Calculated properties

compound & space group & method & second-order elastic constant C$_{11}$ [GPa] & second-order elastic constant C$_{12}$ [GPa] & second-order elastic constant C$_{13}$ [GPa] & second-order elastic constant C$_{33}$ [GPa] & second-order elastic constant C$_{44}$ [GPa] & second-order elastic constant C$_{66}$ [GPa] \\
\hline
VPd$_{4}$Au$_{3}$ & No. 139 & DFT (r2SCAN) & 210 & 138 & 150 & 215 & 70.3 & 64.0 \\